Simulation summary

| Formula | System | Functional | Bond order (Wiberg) between Pb and the ligand phosphoryl O | WBI_min(Pb–OH2) | Highest Wiberg bond index (WBI) between Pb and a coordinated water molecule |
|---|---|---|---|---|---|
| aqueous [Pb(HPO4)(H2O)4] | roughly square pyramidal, singlet, ligand bound by 1 phosphoryl O, protonated at phosphoryl O; ligand, in any protonation state: phosphate | ωB97M-V/SMD//B3LYP-D4 with no outer waters | 0.42 | 0.15 | 0.23 |